{"compound": "(1 0 0)-oriented B19 IrMo surface", "system": "slab: large", "method": "r²SCAN", "ΔE_H₂O* (r2SCAN) [eV]": -0.74, "ΔE_NH₃* (r2SCAN) [eV]": -1.09, "r2SCAN adsorption energy difference (H₂O minus NH₃) [eV]": 0.35}